First-principles data

We ran LDA on tetragonal Co4Fe2AlGa (space group P4/mmm) (periodic 1/1 multilayer) and found that its MAE per unit volume (positive for easy-axis anisotropy) is 0.025 MJ/m³, its local orbital moment on the most magnetic species is 0.052 Bohr magnetons, its Poisson's ratio ν_H in the Hill approximation is 0.300, its aggregate compressional wave velocity V_P is 6.606 km/s, its aggregate shear-wave velocity V_S is 3.529 km/s and its Debye characteristic temperature from elastic data is 531.2 K.